First-principles data

near-interface Si dangling bond with three C neighbours at nitrided SiO2 on the (0001) and (000-1) faces of 4H-SiC, 0.7 Å into the 4H-SiC from interface 1, the Si face, (0001), of 4H-SiC against nitrided SiO2, total charge 0, reaction: Si• + H2 → Si-H + H by HISS (remark: one path at one site in one model; the same calculation in HSE06 missed its lab check) => E_a,fwd 0.59 eV